DFT results

Within r2SCAN+rVV10, amorphous Si–Ba–Al–O–N (28.4 at.% Si, 5.2 at.% Ba, 3.7 at.% Al, 52.6 at.% O and 10 at.% N) (remark: a learned potential made the glass) is found to have a high-frequency dielectric constant ε∞ of 2.60 and a static dielectric constant (electronic + ionic) of 6.84.
Au substituting for Al (Au_Al) in amorphous AlN (⟨…⟩ over sites) was studied in HSE06 (remark: this method failed its lab check in oxides; a learned potential made the glass), where its (+/0) level relative to the valence band maximum equals 0.51 eV, its donor ionization energy (+/0) equals 3.00 eV, its acceptor ionization energy (0/-) equals 1.35 eV, its (0/-) level's depth below the conduction band minimum equals 2.17 eV, its (-/2-) level relative to the valence band maximum equals 1.68 eV and its (-/2-) level's depth below the conduction band minimum equals 1.84 eV.
Within r2SCAN+rVV10, amorphous SiNOH (atomic ratio Si:N:O:H = 77:11:5:7, density 2.529 g/cm³) (remark: a learned potential made the glass) is found to have a Young's modulus E of 118.264 GPa, an average bond length d_avg of 2.186 Å, a formation energy of -0.139 eV atom⁻¹ and a pressure of 3.780 GPa.
amorphous Si–B–Zr–O (21.3 at.% Si, 9.1 at.% B, 4.5 at.% Zr and 65.2 at.% O) was studied in r²SCAN (remark: a learned potential made the glass), where its total dielectric constant (electronic + ionic) equals 4.801.